Simulation summary

With EAM (force field), we obtain for Ta4Zr (space group I4/m) a volume of 18.8 Å³/atom.